Simulation summary

Compound & System & Method & Remark & log10 of the reverse rate constant in s⁻¹ at 300 °C, per site at unit coverages \\
\hline
HF* → F* + H* on F-precovered Mo(110) (7.1 F atoms/nm²) & slab cell with a surface area of 1.12 nm² & harmonic transition-state theory on r2SCAN+rVV10//rev-vdW-DF2 & the same calculation in rev-vdW-DF2 missed its lab check on clean surfaces' barriers; the layer rearranges into a higher form than its reference, and a lower one may exist & -2.2 \\